GGA-PBEsol gives defect chalcopyrite ZnGa$_{2}$Se$_{4}$ (-2% biaxial strain in the (001) plane) a cell length a of 5.395 angstrom, a c-axis length of 11.07 angstrom, a crystallographic density D$_{x}$ of 5.365 g/cc, an avg. NN distance r$_{NN}$ of 2.418 angstrom, a shortest center-to-vertex distance in the Se coordination polyhedron of 2.413 angstrom and a longest Se bond length in the first coordination shell of 2.439 angstrom. As measured, unstrained ZnGa2Se4 (defect chalcopyrite, I-4) has a = 5.496, c = 10.99 Å (298 K, structure assignment uncertain) and a density of 5.21 g/cm³ (structure uncertain).
DFT-LDA predicts that CrMoN$_{2}$ (space group Cm) (+1.2% biaxial strain in the (100) plane) (remark: doubtful: the cells may differ in a second way, such as a distortion that only some of them made, so their differences needn't come from the stated change) has a N(E) within ~0.4 eV of E$_{F}$ of 0.545 states/eV per atom.
GGA-PBE predicts that zinc-blende ZnS (space group F-43m) has an energy per atom referenced to the P63mc structure of -0.76 meV/atom.
GGA-PBEsol predicts that ZrTaSi4 (space group F222) (+3% uniaxial strain along [001], other dimensions held) has a computed band gap of 0.00 eV.
GGA-PBEsol gives HgGa$_{5}$ (space group P$\bar{6}$m2) a N(E) within ~0.2 eV of E$_{F}$ of 0.354 states/eV per atom.
GFN1-xTB (tight binding) predicts that ordered WSe$_{1.75}$Te$_{0.25}$ (space group P3m1) (-1.2% biaxial strain in the (0001) plane) has a lowest Γ-point phonon frequency excluding acoustic modes (imaginary reported as negative) of 17.20 cm^-1.
SevenNet-0+D3(BJ) (machine-learned potential) predicts that W2SeTe3 (space group P-3m1) (at 1 GPa) has an average volume per atom of 23.0 Å³/atom.
r2SCAN+D3(BJ) gives Zr$_{3}$Se$_{2}$S$_{4}$ (space group P$\bar{1}$) (+1% biaxial strain in the (001) plane, other dimensions held) an avg. NN distance r$_{NN}$ of 2.596 angstrom, a shortest center-to-vertex distance in the Se coordination polyhedron of 2.697 angstrom and a longest Se bond length in the first coordination shell of 2.700 angstrom.
GGA-PBE predicts that ordered NbAs$_{0.25}$P$_{0.75}$ (space group Cm) (+1.6% biaxial strain in the (100) plane) has an average volume per atom of 16.7 Å³/atom.
SCAN gives YB$_{6}$ (space group Pm$\bar{3}$m) a N(E) within ~0.2 eV of E$_{F}$ of 0.117 states/eV per atom.
GGA-PBEsol predicts that C15 ScFe$_{2}$ has a N(E) within ~0.2 eV of E$_{F}$ of 0.724 states/eV per atom, a spin polarisation near the Fermi level of 15.81 % and a largest local spin magnetic moment μ$_{spin}$ of 1.534 μB.
PBE+U gives Cr$_{2}$OsO$_{6}$ (space group P4$_{2}$/mnm) an average volume per atom of 10.7 Å³/atom.
GGA-PBE gives rhombohedral GaLaO$_{3}$ (+2.4% biaxial strain in the (0001) plane) a cell length a of 5.729 angstrom, a c-axis length of 13.27 angstrom, a crystallographic density D$_{x}$ of 6.781 g/cc, an avg. NN distance r$_{NN}$ of 2.115 angstrom, a shortest center-to-vertex distance in the La coordination polyhedron of 2.439 angstrom and a longest La bond length in the first coordination shell of 2.439 angstrom. Measurements on unstrained GaLaO3 (high-temperature, LaAlO3 type, R-3c) find a = 5.579, c = 13.54 Å (high-temperature phase, hexagonal axes). Measurements on unstrained GaLaO3 (perovskite, Pnma) find a density of 7.208 g/cm³ (from unit-cell volume).
GGA-PBEsol predicts that Al$_{6}$AsSb$_{5}$ (space group Pm) has a crystallographic density D$_{x}$ of 4.149 g/cc, an avg. NN distance r$_{NN}$ of 2.601 angstrom, a cell length a of 7.451 angstrom, a b-axis length of 4.309 angstrom, a c-axis length of 10.54 angstrom and an interaxial angle β in the conventional cell of 90.07 deg.
r²SCAN predicts that Pb$_{2}$SnTiO$_{6}$ (space group P4mm) (+2% biaxial strain in the (001) plane) has a strain energy of 7.848 meV/atom and an average in-plane stress (σ$_{xx}$ + σ$_{yy}$)/2 (tensile > 0) of 4.766 GPa.
GGA-PBE gives Sr$_{2}$InNbO$_{6}$ (space group Amm2) a formation enthalpy of -2.56 eV per atom.